Computed values

- bare Rh(111), surface Rh atom (bonded to 9 Rh, and to C of the adsorbate; 0.1 Å above the adsorbate-free surface's top heavy atom; one of 2 alike) beside intact adsorbed CH2, coverage 1.01 per nm²: RPBE ΔSCF on r2SCAN+rVV10 geometries (remark: at best metastable, as a reacted form is lower) EB(Rh 3d5/2) (EF = 0, calibrated to one experimental line) 307.06 eV, Rh 3d5/2 BE shift from the substrate signal -0.16 eV